Calculated properties

zinc blende gallium(III) antimonide, at 4 GPa by DFT (PBE) → cell parameter a 6.059 angstrom, D_calc 5.718 g/cm³, mean nearest-neighbour (NN) spacing 2.624 angstrom, avg. NN distance at the Sb site (4 neighbors) 2.624 angstrom; vs lab value: GaSb (zincblende, F-43m) at ambient pressure: a = 6.096 Å (298 K), density 5.614 g/cm³
ZrAl₂CaO₆ (No. 155) by DFT (PBEsol) (remark: doubtful) → conduction-band effective mass 1.39 m_0